DFT-r2SCAN gives the silver scandium sulfide AgScS2 [R3m] a zz component of the Ag electric-field-gradient tensor in its principal axis system of -8.84 ×10²¹ V/m², a (Vxx − Vyy)/Vzz at the Ag site of 0.00, a zz component of the Sc electric-field-gradient tensor in its principal axis system of 0.10 ×10²¹ V/m², a (Vxx − Vyy)/Vzz at the Sc site of 0.00, an unsigned quadrupole coupling constant (QCC) of Sc of 0.531 MHz and a maximum scandium nuclear quadrupole resonance (NQR) frequency of 0.114 MHz.
DFT-r2SCAN gives the Sr-Ag-In-Al compound Sr2AgIn3Al4 [P-4m2] a formation energy per atom of -0.3 eV per atom.
r2SCAN shifted to the HSE06 gap gives Sr2MnCrN4 [Pmmn] a computed optical absorption onset relative to Eg of 0.14 eV, a direct absorption onset at α = 10 μm⁻¹ of 1.95 eV, a direct absorption coefficient at 589 nm of 16 per μm and a photovoltaic efficiency limit of a 0.5 μm film from direct optical transitions of 26.1 %.
r2SCAN+U+rVV10 gives the cesium bismuth cobalt chloride CsBiCo2Cl8 [R-3] an electron effective mass in the ab plane of 9.0 m_e.
DFT-r2SCAN predicts that the La-Ag-Sn compound La3Ag4Sn4 [Immm] has a ħω_p of 2.73 eV, an rms Fermi velocity ⟨v_F²⟩^(1/2) of 5.50 ×10⁵ m/s, an electrical resistivity times electron MFP of 38.2 ×10⁻¹⁶ Ω m², a smallest intraband plasma frequency of 2.13 eV, an ωp,max of 3.38 eV and a ρ0λ along the best axis of 26.4 ×10⁻¹⁶ Ω m².
DFT-HSE06 gives ZrNBr [R-3m] a computed band gap of 2.4 eV.
DFT-r2SCAN predicts that the Mo-Ni-Pt compound MoNi4Pt4 [I4/mmm] has an elastic constant C11 of 359 GPa, an elastic constant C12 of 137 GPa, an elastic constant C13 of 195 GPa, an elastic constant C33 of 352 GPa, an elastic constant C44 of 118 GPa and an elastic constant C66 of 61.8 GPa.
DFT-r2SCAN predicts that the cesium rubidium gallium oxide CsRb2GaO3 [C2/m] has an unsigned quadrupole coupling constant (QCC) of Ga of 36.4 MHz and a maximum gallium nuclear quadrupole resonance (NQR) frequency of 18.4 MHz.